Simulation summary

| compound | space group | system | method | ionization energy [eV] |
|---|---|---|---|---|
| LiMn6O12(1 0 -1) surface | P2/m, #10 | - | DFT (r2SCAN) | 6.12 |
| aluminum orthoborate (AlBO3) | C2/c, #15 | (1 0 0)-oriented surface | DFT (r2SCAN) | 7.16 |
| Fr2PtSb2(0 1 0) surface | Cmcm, #63 | - | r2SCAN+rVV10 | 2.41 |
| Al6O12Te(0001) surface | R-3, #148 | - | DFT (r2SCAN) | 7.16 |